Simulation summary

Q: What does PET-MAD-S 1.6 (machine-learned potential) give for La₃Y₅ScGa₆ (F222)?
A: The K_0 is 54 GPa.

Q: What does PET-OMat-S (machine-learned potential) give for HfZrCN (P3m1)?
A: The K_0 is 229 GPa.

Q: What does DFT-PBEsol give for GaAl₂P₂Sb (I4̄m2)?
A: The K_0 is 72 GPa.

Task: estimate the MACE-MPA-0 (machine-learned potential) result for Sr₂ScTiO₆ (Fm3̄m).
Answer: K_0 147 GPa

Q: What does PET-OMAD-S (machine-learned potential) give for ScPd₆Ge₂ (P6̄2m)?
A: The K_0 is 155 GPa.

Q: What does SevenNet-0+D3(BJ) (machine-learned potential) give for Sb₂S₂Te (R3m)?
A: The K_0 is 37 GPa.

Q: What does MACE-MPA-0 (machine-learned potential) give for Hf2MoPtSi2 (Pmc21)?
A: The K_0 is 186 GPa.

Q: What does EAM (force field) give for W3TaMo2Al2 (Pmm2)?
A: The K_0 is 247 GPa.

Q: What does PET-OMat-S (machine-learned potential) give for NbRuCoAg (Pmmm)?
A: The K_0 is 187 GPa.

Q: What does DFT-PBEsol give for LaNi₄Ga₆ (P6̄m2)?
A: The K_0 is 128 GPa.

Task: estimate the SG4 result for MoW₃ (Fm3̄m).
Answer: K_0 316 GPa

Q: What does DFT (r2SCAN) give for Y₂RuCo (Fm3̄m)?
A: The K_0 is 109 GPa.

Q: What does PET-OMat-S (machine-learned potential) give for Co₃PdZr₂Si₄ (C222)?
A: The K_0 is 169 GPa.

Q: What does PET-MAD-S 1.6 (machine-learned potential) give for Nb₃VMo₂Si₄ (Amm2)?
A: The K_0 is 179 GPa.

Q: What does DFT-PBEsol give for Rb2Li4Br5Cl (C2)?
A: The K_0 is 21 GPa.

Task: estimate the SevenNet-l3i5 (machine-learned potential) result for Hf₄Zr₃Ti (Pmn2₁).
Answer: K_0 100 GPa

Task: estimate the hybrid DFT (HSE06) result for Pd₄Pt₂AlIn (I4/mmm).
Answer: K_0 186 GPa

Q: What does MACE-MPA-0 (machine-learned potential) give for Y₄Sb₃Bi (I4/mmm)?
A: The K_0 is 57 GPa.

Q: What does SevenNet-0 (machine-learned potential) give for Rh₄PdAl₅ (P4/mmm)?
A: The K_0 is 192 GPa.

Q: What does DFT-PBEsol give for Ta₃Ag₂ (Fmmm) (remark: doubtful: it relaxed to a cell whose proportions differ from the given one's by over 8%)?
A: The K_0 is 181 GPa.

Q: What does hybrid DFT (HSE06) give for Y2RhAl8 (P4/mmm)?
A: The K_0 is 92 GPa.

Q: What does rVV10 give for ScBi₂SbTe₆ (Pm)?
A: The K_0 is 32 GPa.

Q: What does MACE-MPA-0 (machine-learned potential) give for CsCdTlCl₆ (P312)?
A: The K_0 is 8 GPa.

Task: estimate the PET-MAD-S 1.6 (machine-learned potential) result for Fr2NiF4 (I4/mmm).
Answer: K_0 21 GPa